Simulation summary

compound; space group; observed; functional; volume after relaxation with a machine-learning interatomic potential instead of DFT [A^3/atom]; MLIP formation energy (MLIP-relaxed structure, no DFT relaxation) [eV per atom]; MLIP energy above competing phases (MLIP-relaxed structure, no DFT relaxation) [meV per atom]
MnKS₂; I4̄2d, tetragonal; -; a learned potential, on a structure that the potential relaxed and DFT didn't; 23.71; -1.019; 125
NbLaLiO₄; P1̄, triclinic; -; a learned potential, on a structure that the potential relaxed and DFT didn't; 12.89; -3.050; 111
VScSi₄; F222, orthorhombic; -; a learned potential, on a structure that the potential relaxed and DFT didn't; 14.32; -0.322; 167
BeRuFeTi; F4̄3m, cubic; -; a learned potential, on a structure that the potential relaxed and DFT didn't; 12.14; -0.200; 285
BaTl₂O₄; Fd3̄m, cubic; -; a learned potential, on a structure that the potential relaxed and DFT didn't; 17.10; -1.436; 77
NiCu₂Na₄F₁₀; P1̄, triclinic; -; a learned potential, on a structure that the potential relaxed and DFT didn't; 11.81; -2.472; 15
Pd₅Mg₂P₂; P4/mmm, tetragonal; -; a learned potential, on a structure that the potential relaxed and DFT didn't; 15.19; -0.578; 102
PtO₂H₂; P2₁/c, monoclinic; PtO2H2 (phase not stated): formation enthalpy = -87.2 kcal/mol (298 K); a learned potential, on a structure that the potential relaxed and DFT didn't; 9.34; -0.748; 100